Crystal	Space group	Case	Method	Remark	Result
aluminium nitride	P6_3mc, No. 186	C interstitial at the (a+c)-type threading dislocation of mixed character, Burgers vector b = 1/3⟨11-23⟩, ξ ∥ [0001], glide plane (1-100), most stable core structure found, defect spacing of 10.0 Å along the dislocation line	dielectric-dependent r2SCAN hybrid on r2SCAN geometries	the same calculation in r2SCAN missed its lab check in Si; may not be converged with the cell's size	binding energy to the dislocation (positive if they attract, charge 0) 4.69 eV
elemental silicon	Fd-3m, No. 227	substitutional Mn on the Si site at the 90° Shockley partial dislocation, Burgers vector 1/6⟨112⟩, line along ⟨110⟩, glide plane (111), core structure: glide set, with the single-period reconstruction, one defect per 15.4 Å of line	r2SCAN	this method missed its lab check	binding energy to the dislocation (positive if they attract, Fermi level 0.08 eV above the valence band) 1.33 eV; binding energy to the dislocation (positive if they attract, Fermi level 0.59 eV above the valence band) 1.45 eV
carborundum	F-43m, No. 216	B_Si substitutional defect at a 90° Shockley partial with C core, Burgers vector 1/6⟨112⟩, line along ⟨110⟩, glide plane (111), core structure: glide set, with the double-period reconstruction, one defect per 12.3 Å of line	r2SCAN	this method missed its lab check in Si	binding energy to the dislocation (positive if they attract, Fermi level at mid-gap, charge 0 at the core and -1 in the bulk) 0.72 eV; binding energy to the dislocation (positive if they attract, charge +1) 2.01 eV; binding energy to the dislocation (positive if they attract, charge 0) 1.46 eV; binding energy to the dislocation (positive if they attract, charge -1) 0.54 eV
GaN	P63mc	Cd on Ga's site at the threading screw (c-type) dislocation, Burgers vector [0001], line along [0001], lowest core structure found, one defect per 10.4 Å of line	r2SCAN	this method missed its lab check in Si	binding energy to the dislocation (positive if they attract, Fermi level 1.02 eV above the valence band) 1.56 eV; binding energy to the dislocation (positive if they attract, Fermi level 2.25 eV above the valence band) 1.33 eV
zinc monosulfide	F-43m, No. 216	Cu_Zn substitutional defect at a 30° Shockley partial with S core, Burgers vector 1/6⟨112⟩, line along ⟨110⟩, glide plane (111), core structure: glide set, unreconstructed, one defect per 15.2 Å of line	r2SCAN	this method missed its lab check in Si	binding energy to the dislocation (positive if they attract, charge 0) 0.42 eV
germanium	Fd-3m, No. 227	Zn_Ge at the perfect screw dislocation, Burgers vector 1/2⟨110⟩, line along ⟨110⟩, core structure: glide set, reconstructed with a double period, one defect per 16.1 Å of line	r2SCAN	this method missed its lab check in Si	binding energy to the dislocation (positive if they attract, Fermi level 0.05 eV above the valence band) 0.57 eV; binding energy to the dislocation (positive if they attract, Fermi level 0.15 eV above the valence band) 0.42 eV
gallium monophosphide	F-43m, No. 216	interstitial Ni at the perfect screw dislocation, Burgers vector 1/2⟨110⟩, line along ⟨110⟩, core structure: glide set, reconstructed with a double period, one defect per 15.4 Å of line	HSE06 on r2SCAN geometries	the same calculation in r2SCAN missed its lab check in Si	binding energy to the dislocation (positive if they attract, charge 0) 1.22 eV
indium monophosphide	F-43m, No. 216	substitutional Be on the In site at the In core of a Lomer dislocation, Burgers vector 1/2⟨110⟩, line along ⟨110⟩, glide plane (001), core structure: 5/7 ring, one defect per 16.7 Å of line	dielectric-dependent r2SCAN hybrid on r2SCAN geometries	the same calculation in r2SCAN missed its lab check in Si; includes the potential of a charged line, which depends on the cell; the crystal between the cell's cores is strongly sheared	binding energy to the dislocation (positive if they attract, Fermi level at mid-gap, charge +1 at the core and -1 in the bulk) 0.73 eV
platinum	Fm-3m, No. 225	Pt-site Fe impurity at the 60° dislocation (b = 1/2⟨110⟩), slip vector 1/2⟨110⟩ on (111), line sense along ⟨110⟩, one defect per 8.3 Å of dislocation length	RPBE on PBEsol geometries	the same calculation in r2SCAN missed its lab check in other metals	binding energy to the dislocation (positive if they attract) 0.02 eV
elemental tantalum	Im-3m, No. 229	substitutional Fe on the Ta site at the 1/2⟨111⟩ screw dislocation, Burgers vector b = 1/2⟨111⟩, ξ = ⟨111⟩, linear defect density of 1 per 8.5 Å	RPBE on PBEsol geometries	the same calculation in r2SCAN missed its lab check; only the best place tried, as it's hardly bound or is repelled	binding energy to the dislocation (positive if they attract) 0.02 eV
gallium monoarsenide	F-43m, No. 216	Cu_Ga substitutional defect in the Ga core of a 60° full dislocation, Burgers vector 1/2⟨110⟩, line along ⟨110⟩, glide plane (111), core structure: glide set, with a 5/7 ring and a single period, one defect per 16.0 Å of line	r2SCAN	this method missed its lab check in Si	binding energy to the dislocation (positive if they attract, Fermi level at mid-gap, charge 0 at the core and -2 in the bulk) 0.65 eV; binding energy to the dislocation (positive if they attract, charge 0) 1.08 eV; binding energy to the dislocation (positive if they attract, charge -1) 0.64 eV; binding energy to the dislocation (positive if they attract, charge -2) 0.68 eV